Within RPBE ΔSCF on r2SCAN+rVV10 geometries, a surface Ti atom (bonded to 5 N, and to B of the adsorbate; level with the adsorbate-free surface's top heavy atom) beside the adsorbed product of the step B2H6 → H* + B2H5* (B2H6 dissociates at its B-H bond) on clean TiN(100) (adsorbed at an areal density of 0.86/nm²) (remark: its lab check passed, but had no case like this; the product may have lower forms) is found to have a Ti 2p3/2 BE shift from the substrate signal of 0.08 eV.
Within PBEsol ΔSCF on r2SCAN+rVV10 geometries, a surface Ti atom (bonded to 5 O, and to O of the adsorbate; 1.0 Å below the adsorbate-free surface's top heavy atom) beside the adsorbed product of the step MeOH → OMe* + H* (MeOH dissociates at a bond to H) on bare (110) surface of rutile TiO$_2$ (adsorbed at an areal density of 0.87/nm²) (remark: the product may have lower forms; less sure, as electrons probably drifted into a level that the hole pulls down; less sure for a transition metal in a compound) is found to have a Ti 2p3/2 BE shift from the substrate signal of 0.10 eV.